Simulation summary

When orthorhombic Pd<sub>3</sub>Ge<sub>2</sub>O<sub>5</sub> (Cmmm) is calculated with r2SCAN, the ΔE<sub>f</sub> is -0.96 eV atom⁻¹. We ran r2SCAN on a (001) slab of vanadium dioxide(B) (C2/m) and found that its work function is 5.08 eV. In the lab, VO2 (P21/c) shows a work function of 4.81 eV.